Computed values

interstitial H near the interface of pseudomorphic Si on Si0.75Ge0.25(001) (2.7 Å into the Si₀.₇₅Ge₀.₂₅ from interface 1, 2 Si neighbours at charge +1, 1 Si at charge -1) was studied in TASK (remark: one site in one model; a metastable level in HSE06; the same calculation in HSE06 missed its lab check), where its (+1/0) charge transition level above the VBM of Si₀.₇₅Ge₀.₂₅ equals 0.55 eV and its (0/-1) charge transition level above the VBM of Si₀.₇₅Ge₀.₂₅ equals 0.41 eV. The K(C) defect in 4H-SiC (4H polytype, hexagonal carbon site, q = +1, 2 unpaired spins, without phonon-carrier scattering, orientation-averaged) was studied in r²SCAN + T-matrix and Boltzmann transport (remark: this method missed its lab check on dopants that give free carriers; the defect's scattering is probably a little low; leaves out scattering by the defect's spin or reorientation), where its lattice heat conductivity for 1 × 10¹⁷ defects per cubic centimetre at 300 K equals 425 W/(m·K), its lattice thermal conductivity at 300 K for a defect concentration of 1 × 10¹⁸ cm⁻³ equals 402 W/(m·K), its kL (300 K, defect conc. 1e19 cm⁻³) equals 321 W/(m·K) and its kph (300 K, defect conc. 1e20 cm⁻³) equals 173 W/(m·K). One impact of a neutral 5 eV H atom on bare monoclinic HfO2(-111) (incident along the normal, on a line that passes 0.80 Å from O 1.2 Å below the top and 1.59 Å from Hf 1.2 Å below the top, slab at 0 K, depths below the host's highest atom, negative above it) was studied in r²SCAN molecular dynamics (remark: the total energy wasn't well conserved; one trajectory, not a mean), where its ΔE_pot at 14.6 fs equals 1.50 eV, its ΔE_pot at 17.1 fs equals 1.35 eV, its ΔE_pot at 31.1 fs equals 4.13 eV, its ΔE_pot at 46.7 fs equals 2.33 eV, its ΔE_pot at 87.5 fs equals 2.40 eV and its ΔE_pot at 152.1 fs equals 2.01 eV. Within r²SCAN+rVV10, the reaction GeH3(g) + H* → GeH4(g) (abstraction by a radical) at a surface Sn atom next to Ge on hydrogen-terminated Ge(001)-2×1 surface (2.56 nm² supercell) is found to have a change in the reaction energy on including ZPE, for separated reactants going to separated products of 0.09 eV.